1. N2H4* → 2 NH2* on acac-precovered Ir(211) (1.6 acac/nm²), 1.82 nm² cell, acac: acetylacetonate: rev-vdW-DF2 (remark: this method missed its lab check on clean surfaces' barriers; the layer rearranges into a higher form than its reference, and a lower one may exist; the layer has a lower arrangement that the search missed; the search may have missed a lower arrangement of the layer) activation barrier from the adsorbed reactant 0.32 eV
2. the reaction Mo(CH2CHCH2)Cp(CO)2* → Mo(CH2CHCH2)Cp(CO)* + CO* on Mo(111): r2SCAN+rVV10//rev-vdW-DF2 (remark: the same calculation in rev-vdW-DF2 missed its lab check) activation barrier from the adsorbed reactant 0.46 eV, energy of the transition state relative to the gas-phase reactant -5.04 eV
3. the reaction Rh(cyclo[CCH2CH2CHCHCH2CH2CH])(acac)* → Rh(acac)* + cyclo[CCH2CH2CHCHCH2CH2CH]* on Rh(211), acac: acetylacetonate: RPBE//rev-vdW-DF2 (remark: an adsorbate's ring lies on the surface, and has nearly left its metal) activation barrier from the adsorbed reactant 0.04 eV
4. reaction Ru(EtCp)(dmpd)* → Ru(CH3C(CH)CHC(CH2)CH3)(EtCp)* + H* on Ru(10-15) precovered with 1.2 dmpd per nm², 1.69 nm² cell, dmpd: 2,4-dimethylpentadienyl: optB88-vdW//rev-vdW-DF2 (remark: the same calculation in rev-vdW-DF2 missed its lab check on clean surfaces' barriers) activation barrier from the adsorbed reactant 0.27 eV, energy of the transition state relative to the gas-phase reactant -1.85 eV, energy of the transition state less that on the clean surface, both relative to the gas 1.94 eV